First-principles data

compound; case; method; remark; result
hydroxylated α-Al2O3(0001), with 15.3 bridging OH per nm²; reaction O-H* + Sn(tBu)(NMe2)3 → O-Sn(tBu)(NMe2)2* + HNMe2 (first ligand exchange), cell area 1.37 nm²; r²SCAN+rVV10; other bonds change too; d_Sn–O (newly formed bond, final state) 1.98 Å
hydroxylated wurtzite ZnO(0001), with 5.6 bridging OH per nm²; "reaction O-Sn(NMe2)3* + H2O → O-Sn(NMe2)2(OH)* + HNMe2 (co-reactant's ligand exchange; following O-H* + Sn(NMe2)4 → O-Sn(NMe2)3* + HNMe2; the grafted Sn is bonded to one O and one OH of the surface), 1.08 nm² cell"; r²SCAN+rVV10; the polar slab has an unscreened field; "d_Sn-O (new bond, final state) 2.01 Å; d_H-O (new bond, final state) 0.96 Å"